DFT results

According to LAK on r2SCAN geometries, an O atom (bonded to 3 In and 1 Zn at 1.97 to 2.33 Å) in amorphous In-Ga-Zn oxide (In:Ga:Zn = 1:1:2) (defect-free, quenched sample 4) (remark: such values missed their lab check; a learned potential made the glass) has a ¹⁷O quadrupolar coupling constant C_Q of 1.78 MHz.
According to r2SCAN+rVV10, the removal of one surface atom as SiH3(g) on 4H-SiC(0001), with one H on each top Si atom, after adsorbing 12.2 H per nm² (0.98 nm² cell) (remark: not checked against measurements; a rebuilt layer, which a real surface needn't reach; an upper bound; on the hexagonally stacked one of this polytype's two terraces) has an energy of removal at the most favourable site found, using surface ligands where any are needed of 3.17 eV.
According to ωB97M-V//ωB97X-D3(BJ), CF2Br⁺ → CF2⁺ + Br (gas phase) (remark: not checked against measurements) has an energy change on dissociation at 0 K of 4.40 eV.
At the r2SCAN on r2SCAN+rVV10 geometries level, an N atom (in C9H17HfN2; bonded to 2 C and Hf; accepting an H bond from O; one of 2 alike) of the adsorbed product of the step O-H* + HfCp(NMe2)3 → O-Hf(C5H5)(NMe2)2* + HNMe2 on (101)-oriented α-cristobalite SiO2 with a single-silanol surface concentration of 4.9 × 10¹⁴ cm⁻² (coverage 0.61 per nm²) (remark: the product may have lower forms) shows a net Bader charge of the nitrogen atom in the ground state of -1.30 e, a Bader charge on core-ionised N, counting the hole's positive charge of -1.21 e and a ΔN_Bader of the adsorbate (core-hole state minus ground state, overestimates charge transfer) of 0.14.
According to PBEsol, iron (Im-3m) (in shear on (110) along [1-11], other stresses relaxed) has an E_strain at shear strain γ = 21% of 95.7 meV per atom.
At the scalar-relativistic ωB97M-V level, the Sr + Mo system (two neutral atoms in free space) (lowest electronic state found, relative to the separate atoms) (remark: not checked against measurements) shows a pair interaction energy at an interatomic distance of 0.3 Å of 9804.9 eV, a pair interaction energy at an interatomic distance of 0.4 Å of 4657.0 eV, a pair interaction energy at an interatomic distance of 0.45 Å of 3336.2 eV, a pair interaction energy at an interatomic distance of 0.5 Å of 2380.2 eV, a pair interaction energy at an interatomic distance of 0.6 Å of 1310.0 eV and a pair interaction energy at an interatomic distance of 0.7 Å of 786.4 eV.
At the harmonic transition-state theory on RPBE//rev-vdW-DF2 level, the surface reaction CH2CHC(O)CHCHCHCH(ads) + O(ads) → CH2CHC(O)CHCHCHC(ads) + OH(ads) on Ni(111) (remark: close to its periodic image, so may depend on the cell's size) shows a log10(k_f/s⁻¹) at 200 °C, per site at unit coverages of 0.1, a log10(k_f/s⁻¹) at 300 °C, per site at unit coverages of 2.5, a log10(k_f/s⁻¹) at 400 °C, per site at unit coverages of 4.1 and a log10(k_rev/s⁻¹) at 300 °C, per site at unit coverages of 4.0.
At the scalar-relativistic ωB97M-V level, the Ne + Os system (two neutral atoms in free space) (lowest electronic state found, relative to the separate atoms) (remark: not checked against measurements; lacks spin-orbit coupling, which matters here) shows a pair interaction energy at an interatomic distance of 1.5 Å of 9.191 eV, a pair interaction energy at an interatomic distance of 1.6 Å of 6.203 eV, a pair interaction energy at an interatomic distance of 1.8 Å of 3.032 eV, a pair interaction energy at an interatomic distance of 2 Å of 1.536 eV, a pair interaction energy at an interatomic distance of 2.2 Å of 0.837 eV and a pair interaction energy at an interatomic distance of 2.4 Å of 0.456 eV.